- SiC in F-43m, Ga on Si's site at the C core of the 90° Shockley partial, Burgers vector 1/6⟨112⟩, line along ⟨110⟩, glide plane (111), core structure: glide set, with the double-period reconstruction, one defect per 12.3 Å of line: DFT (r2SCAN) (remark: this method missed its lab check in Si) defect–dislocation binding energy for q = -1, positive for attraction 0.53 eV, defect–dislocation binding energy for q = 0, positive for attraction 0.78 eV